Calculations on InLaS3 in Pnma, No. 62 with r2SCAN+SOC (remark: The undoped crystal's own electrons and holes change the coefficient by 10 μV/K or more up to 10¹⁸ per cm³ at 900 K, and the second set's often at heavier doping and lower temperature too. Those values hang on the gap, and on giving electrons and holes the same relaxation time. r2SCAN usually makes a gap too narrow. HSE06 gives these bands a gap of 1.79 eV) yield an intrinsic carrier concentration n_i at T = 600 K of 4.8e+14 per cm³.
Calculations on ordered Mg0.2Cd0.8S in R3m, No. 160 with r2SCAN+SOC yield an intrinsic carrier concentration n_i at T = 900 K of 5.2e+14 per cm³.